Computed values

We ran r²SCAN on a Mg-for-Cr substitution (Mg<sub>Cr</sub>) in InCrO<sub>2</sub> [R-3m] (substituted fraction x = 1/7) and found that its lattice constant a is 3.002 Å, its lattice constant c is 19.41 Å, its mean distance from the doped site to its 6 nearest neighbours is 2.070 Å and its change in volume per atom is -0.319 %.
We ran r²SCAN on a La-for-Ba substitution (La<sub>Ba</sub>) (next to 3 Ba, 12 Mg and 1 Sr) in ordered Ba<sub>0.75</sub>Sr<sub>0.25</sub>Mg<sub>2</sub> [P3m1] (substituted fraction x = 1/9) and found that its lattice constant a is 6.577 Å, its lattice constant c is 10.50 Å, its mean distance from the doped site to its 16 nearest neighbours is 3.814 Å and its change in volume per atom is -1.556 %.
When CoNi<sub>3</sub>B<sub>2</sub> [Fmm2] is calculated with r²SCAN, the lattice constant a is 4.177 Å, the lattice constant b is 7.038 Å and the lattice constant c is 6.975 Å.
When an Er-for-Nb substitution (Er<sub>Nb</sub>) in niobium monoxide [Pm-3m] (substituted fraction x = 1/12) is calculated with PBEsol, the lattice constant a is 4.218 Å, the mean distance from the doped site to its 4 nearest neighbours is 2.199 Å and the change in volume per atom is 1.970 %.
We ran HSE06 on yttrium fluoroselenide [P6<sub>3</sub>/mmc] and found that its lattice constant a is 3.972 Å, its lattice constant c is 8.004 Å, its density is 5.676 g/cm³, its mean distance to the nearest neighbour is 2.543 Å and its shortest distance between two atoms is 2.293 Å.
When Fe<sub>2</sub>Ni<sub>9</sub>As [P4/mmm] is calculated with PBEsol, the lattice constant a is 3.504 Å and the lattice constant c is 10.54 Å.
When I substituting for Br (site 2 of 3) in K2TeBr6 [P21/c] (1 in 24) is calculated with HSE06, the lattice constant a is 7.645 Å, the lattice constant b is 8.128 Å, the lattice constant c is 13.09 Å, the mean distance from the doped site to its nearest neighbour is 2.907 Å and the change in volume per atom is 1.180 %.
When a N-for-O substitution (N<sub>O</sub>) (next to 1 Cr, 2 Ni and 1 Zn) in ZnCrNiO<sub>4</sub> [Imma] (substituted fraction x = 1/16) is calculated with r²SCAN, the lattice constant a is 5.778 Å, the lattice constant b is 5.830 Å, the lattice constant c is 8.331 Å, the mean distance from the doped site to its 4 nearest neighbours is 1.909 Å and the change in volume per atom is -0.348 %.
When a Mn-for-Ti substitution (Mn<sub>Ti</sub>) (site 1 of 2) in ZrTi<sub>2</sub>N<sub>3</sub> [P-3m1] (dopant: Mn, 25%) is calculated with PBEsol, the lattice constant a is 3.056 Å, the lattice constant c is 14.63 Å, the mean distance from the doped site to its 6 nearest neighbours is 2.043 Å and the change in volume per atom is -2.604 %.
When Ti5VAlC3 [R3m] is calculated with PBEsol, the lattice constant a is 3.004 Å and the lattice constant c is 48.44 Å.
We ran r²SCAN on a Se-for-S substitution (Se<sub>S</sub>) (4-fold site) in Pd<sub>3</sub>S<sub>8</sub> [R-3] (substituted fraction x = 1/24) and found that its lattice constant a is 8.428 Å, its lattice constant c is 9.921 Å, its mean distance from the doped site to its nearest neighbour is 2.167 Å and its change in volume per atom is 1.008 %.
We ran r²SCAN on Ir substituting for Ru in RuO2 [Pa-3] (1 in 8) and found that its lattice constant a is 4.842 Å, its mean distance from the doped site to its 6 nearest neighbours is 1.987 Å and its change in volume per atom is 0.274 %.
When Zr<sub>2</sub>PdZn<sub>2</sub> [P4/mbm] is calculated with r²SCAN, the lattice constant a is 6.734 Å and the lattice constant c is 3.900 Å.
We ran r²SCAN on In<sub>2</sub>AlAs<sub>3</sub> [P2<sub>1</sub>] and found that its lattice constant a is 5.964 Å, its lattice constant b is 5.956 Å and its lattice constant c is 9.408 Å.
When a Sb-for-As substitution (Sb<sub>As</sub>) in chalcopyrite zinc silicon arsenide (substituted fraction x = 1/16) is calculated with r²SCAN, the lattice constant a is 5.640 Å, the lattice constant c is 10.97 Å, the mean distance from the doped site to its 4 nearest neighbours is 2.550 Å and the change in volume per atom is 1.633 %.
We ran r²SCAN on Ti substituting for Mg in NiAs-type MgTe [P63/mmc] (1 in 36) and found that its lattice constant a is 4.210 Å, its lattice constant c is 6.849 Å, its mean distance from the doped site to its 6 nearest neighbours is 2.949 Å and its change in volume per atom is -0.201 %.